* bare GaAs(110), surface As atom (bonded to 2 Ga and As; 1.0 Å above the adsorbate-free surface's top heavy atom) beside reacted N2O (split into N2 (with no bond to the surface) and O (on Ga)), coverage 0.74 per nm²: r2SCAN ΔSCF on r2SCAN+rVV10 geometries (remark: its lab check passed, but had no case like this; its calibration, in a metal, may not carry over; other products may be lower) As 3d5/2 core-level binding energy (CLBE, from the surface's pre-adsorption vacuum level, aligned to one measured peak) 45.65 eV